According to r2SCAN, Y2RhIr3 (R-3m) has an average Bader volume per Y atom of 14.1 Å3, an average Bader volume per Rh atom of 17.8 Å3 and an average Bader volume per Ir atom of 20.2 Å3.

At the r²SCAN+rVV10 level, MnScInTe3 (Pnma) shows an E_form of -0.83 eV/atom.

According to r2SCAN, ScHfZr4 (Immm) has an elastic tensor component C11 of 185 GPa, an elastic tensor component C12 of 37.0 GPa, an elastic tensor component C13 of 57.8 GPa, an elastic tensor component C22 of 218 GPa, an elastic tensor component C23 of 36.5 GPa and an elastic tensor component C33 of 186 GPa.

At the r²SCAN+rVV10 level, AgCuAl2Te4 (I-42m) shows an elastic tensor component C11 of 73.1 GPa, an elastic tensor component C12 of 48.0 GPa, an elastic tensor component C13 of 45.4 GPa, an elastic tensor component C33 of 72.7 GPa, an elastic tensor component C44 of 27.6 GPa and an elastic tensor component C66 of 30.1 GPa.